Computed values

DFT-PBEsol predicts that the band of the Si-H stretch of SiH bonded to Ge and two Si (one mode per cell) at the reacting site after the step SiH4(g) → SiH3* + H* (at the two atoms of one dimer (bare Si and bare Ge)) on otherwise H-covered Si(001)-2×1 (2.4 nm² cell) (remark: the product may have lower forms) has an average bond length for the stretching mode of 1.506 angstrom.
r2SCAN+rVV10 gives the band of the antisymmetric Si-H stretch of SiH3 bonded to O (one mode per cell) at the reacting site before the step O-H* + O-SiH3* → (O)2SiH2* + H2 (earlier: SiH3(NiPr2) binds at O-H and loses NiPr2 as HNiPr2) on OH-terminated amorphous SiO2 (4.1 OH nm⁻²) (1.5 nm² surface cell) (remark: one small patch, and a learned potential made the glass) an average bond length for the stretching mode of 1.477 angstrom and a bond-projected interatomic force constant in Cartesian coordinates of 17.4 eV/Å².